{"formula": "bare Ru(0001) surface", "case": "reaction [CH3O3S]* + Ru(tmm)(CO)3 → [CH3O3S]Ru(tmm)(CO)2* + CO (Ru(tmm)(CO)3 = tricarbonyl(trimethylenemethane)ruthenium) at a full inhibitor layer of methanesulfonic acid (bound by MeSO3H → CH3SO3* + ½ H2; 5.7 per nm²), less one molecule per cell,, 1.57 nm² cell", "xc": "optB88-vdW//r2SCAN+rVV10", "remark": "not checked against measurements", "apparent activation energy relative to the separated reactants [eV]": 0.59, "E_a from the adsorbed state [eV]": 1.38, "reaction energy before product desorption, relative to the separated reactants [eV]": 0.05, "overall energy change of reaction from isolated reactants to isolated products [eV]": 0.51}
{"formula": "amorphous Si3N4 film surface with NH2 and NH site densities of 4.3 and 4.3 nm⁻², respectively", "case": "reaction N-H* + HfCl4 → N-HfCl3* + HCl at a full inhibitor layer of benzotriazole (bound by benzotriazole + NH2* → C6H4N3* + NH3; 3.4 per nm²), 1.16 nm² cell", "xc": "ωB97M-V//r2SCAN+rVV10", "remark": "not checked against measurements; from a constrained structure, not a true saddle; its edge-sharing tetrahedra may be unusually reactive; one patch of a glass that a learned potential made; the slab has a lower form", "apparent activation energy relative to the separated reactants [eV]": 1.09, "E_a from the adsorbed state [eV]": 1.86, "ΔE_TS, inhibited minus uninhibited surface, each at its best site [eV]": 2.42}
{"formula": "hydroxylated m-ZrO2(-111) with 4.5 bridging OH/nm²", "case": "reaction O-H* + Hf(NMe2)4 → O-Hf(NMe2)3* + HNMe2 (Hf(NMe2)4 = tetrakis(dimethylamido)hafnium) at a full inhibitor layer of butanal (bound by butanal + H* → C4H9O*; 3.0 per nm²), less one molecule per cell,, 1.33 nm² cell", "xc": "r2SCAN+rVV10", "remark": "not checked against measurements; an unconfirmed saddle", "apparent activation energy relative to the separated reactants [eV]": -1.63, "E_a from the adsorbed state [eV]": 0.45, "ΔE_TS, inhibited minus uninhibited surface, each at its best site [eV]": 0.84}
{"formula": "amorphous HfO2 with 6.7 OH per nm²", "case": "reaction [C4H9S]* + Ru(tmm)(CO)3 → [C4H9S]Ru(tmm)(CO)2* + CO (Ru(tmm)(CO)3 = tricarbonyl(trimethylenemethane)ruthenium) at a full inhibitor layer of butanethiol (bound by BuSH + OH* → C4H9S* + H2O; 3.3 per nm²), 1.19 nm² cell", "xc": "ωB97M-V//r2SCAN+rVV10", "remark": "not checked against measurements; an unconfirmed saddle; one patch of a glass that a learned potential made", "apparent activation energy relative to the separated reactants [eV]": 0.85, "E_a from the adsorbed state [eV]": 1.64}
{"formula": "amorphous SiO2 with 4.1 OH per nm²", "case": "reaction O-H* + TaCl5 → O-TaCl4* + HCl at a full inhibitor layer of (dimethylamino)trimethylsilane (bound by SiMe3(NMe2) + H* → SiC3H9* + C2H7N; 2.8 per nm²), 1.45 nm² cell", "xc": "ωB97M-V//r2SCAN+rVV10", "remark": "not checked against measurements; one patch of a glass that a learned potential made; the slab has a lower form", "apparent activation energy relative to the separated reactants [eV]": 1.31, "E_a from the adsorbed state [eV]": 1.94, "ΔE_TS, inhibited minus uninhibited surface, each at its best site [eV]": 1.81, "reaction energy before product desorption, relative to the separated reactants [eV]": 0.02, "overall energy change of reaction from isolated reactants to isolated products [eV]": 0.23}
{"formula": "amorphous Al2O3 with 7.2 OH per 100 Å² of surface", "case": "reaction Mo(CO)6 → Mo(CO)5* + CO at a full inhibitor layer of 2,2,6,6-tetramethyl-3,5-heptanedione (enol) (bound by Hthd + OH* → C11H19O2* + H2O; 1.8 per nm²), 1.11 nm² cell", "xc": "rev-vdW-DF2//r2SCAN+rVV10", "remark": "not checked against measurements; a structure isn't fully relaxed; from a constrained structure, not a true saddle; one patch of a glass that a learned potential made; the slab has a lower form", "apparent activation energy relative to the separated reactants [eV]": 4.66, "E_a from the adsorbed state [eV]": 4.98}
{"formula": "bare Mo(110) surface", "case": "reaction Si(OH)(OtBu)3 → Si(OH)(OtBu)2* + OtBu* (Si(OH)(OtBu)3 = tris(tert-butoxy)(hydroxy)silane), 1.12 nm² cell", "xc": "rev-vdW-DF2//r2SCAN+rVV10", "remark": "r2SCAN+rVV10 missed its lab check on barriers; crowded by its periodic images", "apparent activation energy relative to the separated reactants [eV]": -1.40}
{"formula": "bare TiN(100) surface", "case": "reaction [C4H9S]* + Ru(chd)(CO)3 → [C4H9S]Ru(chd)(CO)2* + CO (Ru(chd)(CO)3 = tricarbonyl(1,3-cyclohexadiene)ruthenium) at a full inhibitor layer of butanethiol (bound by BuSH → C4H9S* + ½ H2; 5.6 per nm²), less one molecule per cell,, 1.78 nm² cell", "xc": "r2SCAN+rVV10", "remark": "not checked against measurements; a higher saddle may lie on the way; an unconfirmed saddle; the reference layer relaxed to a lower form", "apparent activation energy relative to the separated reactants [eV]": 2.28, "E_a from the adsorbed state [eV]": 2.77}
{"formula": "bare Cu(111) surface", "case": "reaction [C6H6N]* + RuCp2 → C5H5* + [C6H6N]Ru(C5H5) (RuCp2 = bis(cyclopentadienyl)ruthenium) at a full inhibitor layer of aniline (bound by aniline → C6H6N* + ½ H2; 5.4 per nm²), less one molecule per cell,, 1.48 nm² cell", "xc": "optB88-vdW//r2SCAN+rVV10", "remark": "not checked against measurements; a higher saddle may lie on the way; a lower path may exist; an inhibitor lifts off the surface, over an unknown barrier; from a constrained structure, not a true saddle", "apparent activation energy relative to the separated reactants [eV]": 3.36, "E_a from the adsorbed state [eV]": 4.11}
{"formula": "clean GaN:Sc (10-10) (one Sc on the closest like outermost-layer site not bonded to the site of interest)", "case": "reaction NH3(g) → NH2* + H* (dissociative adsorption; NH2 goes to the Ga atom and H to the N atom) at two bonded surface atoms (bare Ga and bare N), 1.32 nm² cell", "xc": "rev-vdW-DF2//r2SCAN+rVV10", "remark": "r2SCAN+rVV10 missed its lab check on barriers", "TS energy vs. separated reactants [eV]": -0.55, "backward reaction barrier [eV]": 2.07}
{"formula": "organosilicate glass (SiCOH) with CH3/Si = 2/3 (Si27C18O45H54 model)", "case": "reaction Si-O + HCl → Si-Cl + H-O of one molecule with one Si-O bond, at one 1.62 Å bond picked as typical, with the attacked Si bonded to 3 O and 1 C, and the leaving O to 2 Si at an angle of 150° to the bond", "xc": "r2SCAN on r2SCAN+rVV10 geometries", "remark": "barely checked against measurements; the glass is a bond-switching model; probably about 0.2 eV too low, to judge by coupled cluster on molecules", "energy of the activated complex relative to the free gas and the bare glass [eV]": 1.54, "activation energy relative to the molecule's lowest-energy state next to the bond [eV]": 1.72}
{"formula": "bare Co(0001)", "case": "reaction [C4H9S]* + Hf(NMe2)4 → NMe2* + [C4H9S]Hf(NMe2)3 (Hf(NMe2)4 = tetrakis(dimethylamido)hafnium) at a full inhibitor layer of butanethiol (bound by BuSH → C4H9S* + ½ H2; 6.1 per nm²), less one molecule per cell,, 1.47 nm² cell", "xc": "optB88-vdW//r2SCAN+rVV10", "remark": "not checked against measurements; an inhibitor lifts off the surface, over an unknown barrier; from a constrained structure, not a true saddle", "apparent activation energy relative to the separated reactants [eV]": 3.12, "E_a from the adsorbed state [eV]": 3.93}
{"formula": "amorphous WO3 with 4.1 OH per nm² (a model of tungsten's native oxide)", "case": "reaction HfCp(OMe)3 → Hf(C5H5)(OMe)2* + OMe* (HfCp(OMe)3 = (cyclopentadienyl)trimethoxohafnium), 1.46 nm² cell", "xc": "ωB97M-V//r2SCAN+rVV10", "remark": "r2SCAN+rVV10 missed its lab check on barriers; a lower path may exist; one patch of a glass that a learned potential made; other bonds change too", "apparent activation energy relative to the separated reactants [eV]": -1.49}
{"formula": "CaMgSi2O6 with an amorphous structure", "case": "reaction Ca-O + H2O → Ca-OH + H-O of one molecule with one Ca-O bond, at one 2.27 Å bond picked as typical, with the attacked Ca bonded to 6 O, and the leaving O to 1 Si and 2 Ca at angles of 117° and 135° to the bond", "xc": "PBE0-D3(BJ) on r2SCAN+rVV10 geometries", "remark": "barely checked against measurements; a learned potential made the glass; other bonds change too; probably about 0.2 eV too low, to judge by coupled cluster on molecules; the search is unsure in glasses with a metal; the attacked bond doesn't fully break", "energy of the activated complex relative to the free gas and the bare glass [eV]": 1.26}
{"formula": "GaAs(110), with one OH on each top Ga and one H on each top As", "case": "etch step *Ga + *AsH2 + HCl(g) → *Ga-Cl + AsH3(g) (HCl turning AsH2 into AsH3; once the site has reacted with 1 HCl), 1.35 nm² cell", "xc": "RPBE//r2SCAN+rVV10", "remark": "not checked against measurements; a barrierless path may exist; a higher saddle may lie on the way; a lower path may exist; a surface atom is also pulled from its site; the saddle covers only a later part of the step; the surface is metastable, as it has a lower form", "E_TS relative to the separated reactants [eV]": 0.49}
{"formula": "bare W(110) surface", "case": "reaction Mo(PhEt)2 → C16H19Mo* + H* (by C-H scission; Mo(PhEt)2 = bis(ethylbenzene)molybdenum) at a full inhibitor layer of acetylacetone (enol) (bound by Hacac → C5H7O2* + ½ H2; 2.7 per nm²), 1.48 nm² cell", "xc": "r2SCAN+rVV10", "remark": "not checked against measurements; an unconfirmed saddle", "apparent activation energy relative to the separated reactants [eV]": 1.06, "E_a from the adsorbed state [eV]": 1.82, "ΔE_TS, inhibited minus uninhibited surface, each at its best site [eV]": 4.96}
{"formula": "amorphous Sc2O3", "case": "reaction Sc-O + H2O → Sc-OH + H-O of one molecule with one Sc-O bond, at one 2.02 Å bond picked for a low transition state, with the attacked Sc bonded to 6 O, and the leaving O to 3 Sc at angles of 98° and 123° to the bond", "xc": "rev-vdW-DF2 on r2SCAN+rVV10 geometries", "remark": "barely checked against measurements; a learned potential made the glass; other bonds change too; probably about 0.2 eV too low, to judge by coupled cluster on molecules; the search is unsure in glasses with a metal; the attacked bond doesn't fully break", "energy of the activated complex relative to the free gas and the bare glass [eV]": 0.10, "activation energy relative to the molecule's lowest-energy state next to the bond [eV]": 0.05}
{"formula": "model native oxide of Cu: Cu2O(100), bridging OH coverage 5.6 per nm²", "case": "reaction Ru(EtCp)2 → C14H17Ru* + H* (by C-H scission; Ru(EtCp)2 = bis(ethylcyclopentadienyl)ruthenium) at a full inhibitor layer of aniline (bound by aniline + OH* → C6H6N* + H2O; 4.2 per nm²), 1.43 nm² cell", "xc": "HSE06-D3(BJ)//r2SCAN+rVV10", "remark": "not checked against measurements; a surface atom is drawn up, over an unknown barrier; from a constrained structure, not a true saddle", "apparent activation energy relative to the separated reactants [eV]": 3.17, "E_a from the adsorbed state [eV]": 3.91, "ΔE_TS, inhibited minus uninhibited surface, each at its best site [eV]": 2.73}